According to HISS, S_N-Ca_Ga in wurtzite GaN (P6₃mc) (total spin moment of 1 μB in the +1 charge state and 0 μB in the 0 charge state) has a mass-weighted structural difference ΔQ = (Σ mi ΔR_i²)^½ between charge states +1 and 0 of 2.01 amu^½ Å and a maximum ionic displacement between the +1 and 0 charge states of 0.14 Å.
According to DD-r2SCAN, V_As-N_As in zinc-blende GaAs (net magnetization 1 μB (q = 0), 0 μB (q = -1), metastable geometry for q = 0) (remark: one charge is never the lowest (negative U); one vibration describes it poorly; such barriers missed their lab check, and real ones can be far lower) has a classical thermal barrier for electron capture from the 1D configuration-coordinate model, starting charge state 0 of 0.01 eV.
According to r2SCAN on HSE06 geometries, Si_Hf-Lu_Hf in m-HfO₂ (charge 0, spin 1/2, about C1 symmetry, nucleus: Hf with 7 O at 2.02 to 2.27 Å, 2.12 Å from the atom with the most spin) (remark: a lower, rearranged state exists; the isotropic part lacks core polarization) has an isotropic component of the ¹⁷⁷Hf hyperfine tensor of -19.3 MHz and a ¹⁷⁷Hf anisotropic hyperfine parameter b (A∥ = a + 2b) of 0.72 MHz.
At the DFT-r2SCAN level, an O atom (bonded to 4 In at 2.10 to 2.22 Å) in amorphous In-Ga-Zn-O (In:Ga:Zn = 4:1:1) (pristine structure from quench run 5) (remark: such values missed their lab check; a learned potential made the glass) shows a ¹⁷O C_Q of -1.84 MHz and a η (EFG) of 0.32.
At the DFT-PBEsol level, hexagonal Hf (P6₃/mmc) (under uniaxial tension along [10-10], all other stress components relaxed) shows a true stress at 1% tensile strain of 1.49 GPa, a true stress at 2.5% tensile strain of 3.54 GPa and a true stress at 5% tensile strain of 6.46 GPa.
At the r2SCAN + one-dimensional multiphonon theory with HSE06 coupling level, Ga on Si's site next to interstitial Mn in diamond cubic Si (Fd-3m) (net spin 5 μB at charge +1 and 4 μB at charge 0) (remark: the carrier changes its orbital on the way; from an extrapolated curve; other routes probably dominate; such values missed their lab check badly, and real capture can be far faster) shows an electron-capture cross section of the +1 charge state at 300 K, direct multiphonon process of 8.3e-16 cm².
According to DFT-r2SCAN, amorphous ZrO₂ with one added Rh atom (in the -1 charge state, mean over the most stable site of each cell) (remark: this method missed its lab check; a learned potential made the glass) has a minimum interatomic distance to Rh of 2.06 Å.
According to DFT-HSE06, a Ti_Ga center in beta-Ga₂O₃ (charge 0, spin 1/2, on the Ga site with 6 O at a mean 2.00 Å, about Cs symmetry, nucleus: O with 2 Ga at 1.84 Å and 1 Ti at 1.96 Å, 1.96 Å from the atom with the most spin) has an oxygen-17 hyperfine interaction tensor eigenvalue closest to zero of 2.79 MHz, a ¹⁷O principal hyperfine coupling constant (middle by magnitude) of 3.89 MHz, a ¹⁷O principal hyperfine coupling constant (largest in magnitude) of 5.16 MHz and a core contribution to the ¹⁷O Fermi contact term of -1.49 MHz.
According to r2SCAN+rVV10, the etch step (*O)SiF3 + Cl2(g) → *OCl + SiClF3(g) (Cl2 breaking the last Si-O back bond; once the site has reacted with 3 HF) on bare α-quartz SiO₂(0001) closed by siloxane bridges (computational cell spanning 1.44 nm² in the surface plane) (remark: charges from the smooth valence density) has a Bader charge QB (reacting Si, TS) of 3.21 e and a Bader charge QB (reacting O, TS) of -1.23 e.
According to DLPNO-CCSD(T)/CBS//B3LYP-D4 plus ωB97M-V/SMD solvation, the aqueous cleavage of the Si-O bond of Si(OH)3-OH by HF2⁻ with NH4⁺ (3 further explicit waters, etchant at 1 mol/L, its parts already together, associative path) (remark: this method missed its lab check) has a Gibbs free energy of the first intermediate (adduct) relative to the separated reactants at 25 °C of 29.8 kJ/mol.
According to harmonic transition-state theory on r2SCAN+rVV10//rev-vdW-DF2, the reaction cyclo[CH(SiH)CHCHCHCH]* → cyclo[CH(Si)CHCHCHCH]* + H* on Ni/Si-terminated NiSi(010) (axes b < a < c) (remark: the same calculation in rev-vdW-DF2 missed its lab check on barriers) has a log10 kb (s⁻¹ per site, unit coverages) at 300 °C of 7.2.
At the HSE06-D3(BJ) on r2SCAN+rVV10 geometries level, a bilayer of GaSe-type GaInSe2 (Se-Ga-In-Se from the bottom) on ZrSe2 midway between AbC AbbA and AbC BccB stacking (sites lettered from the bottom, anions in capitals, strained to a common lattice) (remark: not checked against measurements; sensitive to the layer spacing, which this method didn't relax) shows an energy relative to AbC AbbA stacking of 38.74 meV per unit cell.
At the rev-vdW-DF2//r2SCAN+rVV10 level, the reaction Ba* + 2 F* + HCOOH(g) → Ba vacancy + BaF(HCOO)(g) + HF(g) at a top Ba atom (originally bonded to 7 F) on BaF2(111) (1.48 nm² cell) (remark: r2SCAN+rVV10 missed its lab check on which materials etch) shows an overall ΔE per removed atom of 5.29 eV.
According to RPBE ΔSCF on r2SCAN+rVV10 geometries, a C atom (in CH3; bonded to 3 H, and to Ru of the surface) of the adsorbed product of the step InMe3 → InMe2* + Me* on O-precovered Ru(0001) (0.25 ML, hcp sites, 2×2) (surface coverage 0.99 nm⁻²) (remark: its lab check passed, but had no case like this; the product may have lower forms) has a C 1s core-level binding energy (CLBE, Fermi-level reference, aligned to one measured peak) of 283.24 eV.
According to LAK ΔSCF on r2SCAN geometries, an O atom (neighbours In at 2.09 Å (which has 5 O), In at 2.12 Å (5 O), Ga at 2.16 Å (5 O), In at 2.21 Å (5 O); 2.86 Å from the defect) at interstitial H (charge -1; as H on metal; nearest metals In at 2.0 Å, In at 2.0 Å, Ga at 3.0 Å, Ga at 3.2 Å and In at 3.5 Å) in amorphous InGaO_x (In/Ga = 2/1) (remark: not checked against measurements; a learned potential made the glass; usually not the lowest form at this charge; includes a lasting rearrangement of the glass; without the cell's charged background, about 0.2 eV higher per unit of positive charge) has an O 1s chemical shift in binding energy, referenced to the average of all O sites in the defect-free film of 0.26 eV.
At the HSE06 on r2SCAN+rVV10 geometries level, cation-deficient wurtzite Zn₀.₆₇Mg₀.₃₃O with 2.08% of cation sites vacant to compensate Sc on 4.17% of cation sites (zero stress, one Zn₂₉Mg₁₆Sc₂O₄₈ special quasirandom structure (SQS)) (remark: this method missed its lab check) shows a computed band gap (counting any defect levels) of 3.10 eV.
At the r2SCAN+rVV10//rev-vdW-DF2 level, the reaction SiHCl₃* → SiHCl₂* + Cl* on Si-terminated tetragonal MoSi₂(112) precovered with 4.0 PF₃ per nm² (1.24 nm² of surface per periodic cell) (remark: the same calculation in rev-vdW-DF2 missed its lab check on clean surfaces' barriers; the layer has a lower arrangement that the search missed; the search may have missed a lower arrangement of the layer; only an estimate, as no saddle converged; it binds differently on the clean surface) shows a change in transition-state energy from the clean surface, with both energies relative to the gas of -0.07 eV.
At the r2SCAN ΔSCF on r2SCAN+rVV10 geometries level, a surface Al atom (bonded to 4 O and F, and to O of the adsorbate; 1.7 Å below the adsorbate-free surface's top heavy atom) beside intact adsorbed hexafluoroacetylacetone (enol) on Al₂O₃ (amorphous, 7.2 surface F per nm²) (surface coverage 0.90 nm⁻²) (remark: its lab check passed, but had no case like this; one small patch, and a learned potential made the glass; the surface is metastable, as it has a lower form; its calibration, in a metal, may not carry over) shows an Al 2p3/2 binding energy (referenced to the vacuum level of the adsorbate-free surface, calibrated to one measured line) of 81.92 eV.
According to HISS, Hᵢ-Si_C in 4H-SiC (h configuration on the C sublattice, M(q = 0) = 1 μ_B, M(q = -1) = 0 μ_B, with the q = -1 state metastable) (remark: one charge is never the lowest (negative U)) has a mass-weighted structural difference ΔQ = (Σ mi ΔR_i²)^½ between charge states 0 and -1 of 1.25 amu^½ Å and a maximum ionic displacement between the 0 and -1 charge states of 0.49 Å.
According to binary-encounter-Bethe (BEB) theory on G0W0 levels//ωB97X-D3(BJ), gaseous AsH2(NMe2) (name: (dimethylamino)arsine) (remark: not checked against measurements) has a total cross section for ionization by electron impact at 70 eV of 13.4 Å², a total cross section for ionization by electron impact at 100 eV of 12.8 Å², a total cross section for ionization by electron impact at 200 eV of 9.88 Å², a total cross section for ionization by electron impact at 500 eV of 5.67 Å² and a total cross section for ionization by electron impact at 1000 eV of 3.41 Å².
At the r2SCAN+rVV10 level, initially bare tetragonal SrTiO3(001), SrO-ended, after adsorbing 9.9 HF per nm² (1.21 nm² cell) (remark: a rebuilt layer, which a real surface needn't reach; from a provisional projection) shows an initial-state average ICOHP of the back bonds to O left unbroken, for surface Sr that gains 3 added F neighbours of -0.62 eV and a final-state average ICOHP of the unbroken back bonds to O of surface Sr atoms having 3 added F neighbours of -0.52 eV.
According to r2SCAN+rVV10, a freestanding ZrO₂ membrane with (-111) faces and 6 cation layers, derived from the monoclinic P21/c polymorph (unpassivated, 1 Hf on Zr sites per 44 Å² surface cell, dopants in the top cation layer) (remark: not checked against measurements) has a solution energy (taking up monoclinic HfO2 and giving off monoclinic ZrO2) of 0.083 eV per Hf and a doping-induced shift of the dopant-side vacuum level relative to the far-side vacuum level of 0.05 eV.
At the optB88-vdW//rev-vdW-DF2 level, the reaction Ti(N(CH3)2)3(Cp)* → Ti(cyclo[CCHCHCHCH])(N(CH3)2)3* + H* on Si-terminated C54-TiSi2(111) precovered with 17.6 Ti per nm² (1.82 nm² cell) (remark: the same calculation in rev-vdW-DF2 missed its lab check on clean surfaces' barriers; the program warned about an electronic state) shows an ETS relative to the gas-phase reactant of -3.45 eV.
According to DFT-HSE06, an Ir_Al center in wurtzite AlN (P6₃mc) (charge 0, spin 1, about C3v symmetry, nucleus: N with 3 Al at 1.85 to 1.88 Å and 1 Ir at 2.07 Å, 2.07 Å from the atom with the most spin, mean of 3 alike) has an integrated p spin density inside the atomic PAW sphere of 0.095 electrons.
According to r2SCAN+rVV10, a ferroelectric Pca2_1 HfO₂(001) film sandwiched between Ti-terminated TiN(111) electrodes under short-circuit conditions (10 cation planes thick, rock-salt TiN strained to fit the film, abrupt single-domain model, polarization counted from cubic fluorite, at the interface that the polarization points away from) (remark: not checked against measurements) has a number of contacts per unit area between film O and electrode Ti atoms of 22.9 per nm², a shortest O(film)–Ti(electrode) distance of 2.06 Å, an average O(film)–Ti(electrode) contact distance of 2.16 Å, a number of contacts per unit area between film Hf and electrode Ti atoms of 28.0 per nm², a shortest Hf(film)–Ti(electrode) distance of 2.92 Å and an average Hf(film)–Ti(electrode) contact distance of 3.45 Å.
According to LAK on r2SCAN geometries, a Zn atom (bonded to 4 O; 3.40 Å from the defect) at interstitial H (charge +1; as a hydroxyl; nearest metals Zn at 2.5 Å, In at 2.6 Å, Zn at 2.6 Å, Zn at 2.6 Å and In at 3.0 Å) in amorphous InZnO_x (In/Zn = 1/2) (remark: such values missed their lab check; a learned potential made the glass; includes a lasting rearrangement of the glass) has a ⁶⁷Zn NMR quadrupolar coupling parameter C_Q of 19.8 MHz.
At the harmonic transition-state theory on r2SCAN+rVV10//rev-vdW-DF2 level, the reaction HCOOH* → HCOO* + H* on Ir(111) precovered with 2.9 CH2CHCH2 per nm² (1.03 nm² cell) (remark: the same calculation in rev-vdW-DF2 missed its lab check on clean surfaces' barriers; any barrier to entering the layer is left out) shows a base-10 logarithm of the reaction probability per incident gas molecule at 300 °C, if not blocked by the layer of 0.0.
According to DFT-r2SCAN, Ti at the coincidence boundary between W (001) and TiN (001) (solute on the most open W site, one per 0.80 nm², 8:9 cell match, 45° rotation, TiN strain -0.2% and -0.2%) (remark: not checked against measurements; an idealized interface, with no sites tried inside the TiN) has a ΔE_seg (bulk W substitutional reference, negative = exothermic segregation) of 0.30 eV.
At the r2SCAN ΔSCF on HSE06 geometries level, an O atom (bonded to 2 Si at 1.61 to 1.66 Å with an angle of 140°; 3.7 Å from the defect's centre; at the interface) at a Si dangling bond (backed by three Si, a centre of the Pb family) (charge -1; 1.2 Å into the Si from the interface) in a stack of SiO2 on Si(111) (model 2) (remark: atoms' shifts narrowly missed their lab check; one small model of the interface) shows an EB − ⟨EB⟩ for O 1s (average taken inside the amorphous SiO₂ without the defect) of -1.43 eV.
At the r2SCAN ΔSCF level, an O atom (bonded to 1 Al at 1.84 Å and 3 W at 2.10 to 2.21 Å; 3.3 Å from the defect's centre; 1.3 Å outside the electrode's outer plane) at an O vacancy (1.4 Å outside the electrode's outer plane) in a stack of amorphous Al₂O₃ sandwiched between W(110) electrodes with 6.2 additional O atoms/nm² (remark: atoms' shifts narrowly missed their lab check; one small model of the interface; the stack has a lower, rebuilt form; the oxide's binding energies are probably too high) shows an O 1s XPS peak position in binding energy (EF = 0, calibrated to one measured peak) of 531.45 eV.
At the RPBE ΔSCF on r2SCAN+rVV10 geometries level, a surface Co atom (bonded to 9 Co, and to C of the adsorbate; 0.2 Å above the adsorbate-free surface's top heavy atom; one of 3 alike) beside intact adsorbed tricarbonyl(1,3-cyclohexadiene)ruthenium on clean (0001) surface of cobalt (surface coverage 1.19 nm⁻²) (remark: its lab check passed, but had no case like this; about the mean of a spin-split line) shows a ΔEB(Co 2p3/2) relative to the substrate line of -0.08 eV.
At the RPBE on rescaled PBEsol geometries level, a foreign Si atom on the (111) crystal face of cubic Rh (Fm-3m) (close-packed B step (triangular riser) of the non-reconstructed (332) vicinal face, 12.3 Å terrace width, Si line density 1 per 8.0 Å of step, reference state: Si dopant in a topmost-layer Rh site midway across the terrace) (remark: not checked against measurements) shows a relative energy of the solute on a step-edge Rh lattice site of -0.35 eV, an E_site (solute replacing top-layer Rh at the step foot) of 0.23 eV, a site energy E_site as an adatom attached to the step edge (bulk reference for the extra host Rh atom) of -0.05 eV and a terrace adatom site energy E_site (bulk reference for the extra host Rh atom) of 0.66 eV.